Simulation summary

compound  symmetry  case  theory  remark  result
a-SiOₓ with x = 1.75 and one extra Mo atom  -  charge state +1, averaged over the lowest-energy site in each cell  r2SCAN  the glass is a bond-switching model  total magnetisation 5 μ_B
α-GaN  -  Sc–N defect pair (Sc(Ga)–N(i)), most stable configuration of each charge state  DD-r2SCAN  not checked against measurements  defect relaxation volume in charge state -1 at EF = E_VBM 16.4 Å³; relaxation volume ΔV_rel of the -1 charge state, Fermi energy at the conduction band edge 10.4 Å³; gradient of formation energy against tensile biaxial strain, (001) plane, charge -1, p-type limit (EF at VBM) -402 meV/%; rate of change of the formation energy with uniaxial-stress tensile strain along [100], q = -1, Fermi energy at the valence band edge, lowest value over orientations -208 meV/%; maximum strain derivative of the defect formation energy over orientations, uniaxial tension along [100], charge state -1, Fermi level at the VBM -77 meV/%
F⁻-induced Si-Ge bond rupture with NH4⁺ present in the Si(GeH3)3-GeH3 cluster model of SiGe in aqueous media  -  3 additional explicit water molecules, 1 M preassociated etchant, associative pathway  PBE0-D3(BJ)/SMD//B3LYP-D4  this method missed its lab check; the change with temperature is unreliable; ωB97M-V's barriers for Ge and SiGe are far above those from measured etch rates  log10 k (Eyring, per bond, k in s⁻¹, 80 °C, 1 M preassociated etchant) -7.9
clean cubic TaN(100) in a distorted geometry  -  N atom (bonded to 2 C and Ta, and to Ta of the surface; N-C 1.47 Å, N-Ta 2.49 Å, N-surface Ta 2.23 Å) of intact adsorbed Ta(NMe2)5, adsorbed at a surface density of 0.65 × 10¹⁴ per cm²  RPBE ΔSCF on r2SCAN+rVV10 geometries  its lab check passed, but had no case like this; the thin slab distorts; the surface is metastable, as it has a lower form; partly dissociated, with a bond stretched by over 18%; the slab is probably too thin, so it may be 0.4 eV off  N 1s binding energy (referenced to the Fermi level, calibrated to one measured line) 398.83 eV; ΔEB(N 1s) relative to the substrate line 0.38 eV
bare (111)-oriented rhodium surface  -  ordered monolayer of the carboxylic acid C7HF5O2 (R-COOH → RCOO* + ½ H2, R = pentafluorophenyl)  BEEF-vdW on rev-vdW-DF2 geometries  this kind of calculation missed its lab check  grafting density σ with minimum energy per molecule (σ = 2.68, 3.22 or 4.02) 4.02 molecules/nm²
amorphous In-Ga oxide (In:Ga = 1:2)  -  Ga atom (bonded to 4 O; 3.54 Å from the defect) at an O vacancy (charge +2; the missing O was bonded to 1 In and 2 Ga; nearest metals Ga at 2.0 Å, Ga at 2.1 Å, In at 2.2 Å, Ga at 3.3 Å and Ga at 3.5 Å)  HSE06 on r2SCAN geometries  such values missed their lab check; a learned potential made the glass  ⁷¹Ga C_Q -24.4 MHz
Ti  P6_3/mmc  Ca diffusing by the vacancy mechanism, substitutional on the Ti site, paired with V_Ti  optB86b-vdW on r2SCAN geometries  not checked against measurements; a structure wasn't relaxed in its final electronic state  Em (3D) 0.88 eV; highest transition-state energy among the impurity hops, referenced to the ground-state impurity–vacancy complex 0.88 eV; solute–vacancy binding energy (positive = attractive) 0.65 eV
atomic O on the Sc-terminated ScSi(010) surface  -  axes c < a < b, the most weakly bound atom of an adsorbed layer of 10.3 O atoms/nm² (6 per cell), with the others left on the surface, most stable site  rev-vdW-DF2  metastable, as a structure with a displaced host atom lies lower  largest O-induced displacement of a host atom (all O atoms in the cell combined) 0.90 Å; substrate deformation energy per supercell caused by all its O atoms 5.05 eV
diamond cubic Si  Fd-3m  Au–Sn defect pair (Au(Si)–Sn(Si)), most stable configuration of each charge state  r2SCAN  the spin is unsure  Ω_rel at q = 0 13.9 Å³; biaxial strain coefficient of the defect formation energy ((001) plane, tensile positive), lowest value over all orientations, charge state 0 -166 meV/%; maximum dE_f/dε over defect orientations for biaxial tensile strain in the (001) plane, charge state 0 -77 meV/%; dE_f/dε for uniaxial stress ∥ [110] (ε > 0 in tension, q = 0, min. over orientations) -148 meV/%; dE_f/dε for uniaxial stress ∥ [110] (ε > 0 in tension, q = 0, max. over orientations) -3 meV/%
Cu2Al3  P-3m1  free-standing 0.43 nm thick (10-10) film, 4 atomic layers, both faces Al-terminated, 300 K, current along [1-210]  PBEsol on rescaled r2SCAN geometries  not checked against measurements  ballistic-limit G/W (chemical potential shift Δμ = -0.2 eV) 6.91 G₀/nm; ballistic-limit G/W (chemical potential shift Δμ = -0.1 eV) 6.87 G₀/nm; ballistic-limit G/W (chemical potential shift Δμ = +0.1 eV) 6.43 G₀/nm; ballistic-limit G/W (chemical potential shift Δμ = +0.2 eV) 5.51 G₀/nm
the aqueous cleavage of the Si-O bond of Si(OSiH3)(OH)2-OSiH3 (a cluster model of SiO2) by H3PO4  -  no further explicit waters, etchant at 1 mol/L, associative path  ωB97M-V/C-PCM//B3LYP-D4  this method missed its lab check; in ωB97M-V/SMD it lies below a neighboring minimum, so is no barrier from that side  Gibbs free energy of TS2 (Si–O bond cleavage) relative to the separated reactants at 25 °C 57.9 kJ/mol
amorphous GeO2 network  -  one N2 molecule, at one cell's bottleneck, in a ring of 7 Ge and 7 O atoms, centred 2.38 Å from the nearest atom of the undisturbed glass, closest contact N to O 2.70 Å  PBE0-D3(BJ) on r2SCAN+rVV10 geometries  not checked against measurements; a learned potential made the glass  percolation barrier for permeation through the glass, measured from the free gas 0.54 eV; activation energy for diffusion, from the most stable site to the top of the easiest path through the glass 0.80 eV